First-principles data

HSE gives the N_{Si}-Au_{Si} associate in diamond cubic Si (No. 227) (charge -1, spin 1/2, about Cs symmetry, nucleus: Si with 3 Si at 2.31 to 2.35 Å and 1 Au at 2.38 Å, 2.38 Å from the atom with the most spin, mean of 2 alike) (remark: the isotropic part lacks core polarization) a principal ²⁹Si hyperfine value (smallest in size) of -94.3 MHz, a principal ²⁹Si hyperfine value (middle in size) of -95.9 MHz and a principal ²⁹Si hyperfine value (largest in size) of -160 MHz.

HSE predicts that N_{i} in 3C-SiC (3C polytype, charge 0, spin 1/2, about C2v symmetry, nucleus: Si with 4 C at 1.85 to 1.89 Å, 4.41 Å from the atom with the most spin, mean of 4 alike) (remark: the isotropic part lacks core polarization) has a principal ²⁹Si hyperfine value (smallest in size) of -6.90 MHz, a principal ²⁹Si hyperfine value (middle in size) of -6.98 MHz and a principal ²⁹Si hyperfine value (largest in size) of -10.2 MHz.

HSE predicts that a vacancy of Si in β-Si3N4 (P63/m) (charge -3, spin 1/2, about Cs symmetry, nucleus: Si with 4 N at 1.65 to 1.78 Å, part of the defect, 1.65 Å from the atom with the most spin) (remark: the isotropic part lacks core polarization) has a principal ²⁹Si hyperfine value (smallest in size) of 26.2 MHz, a principal ²⁹Si hyperfine value (middle in size) of 32.1 MHz and a principal ²⁹Si hyperfine value (largest in size) of 32.4 MHz.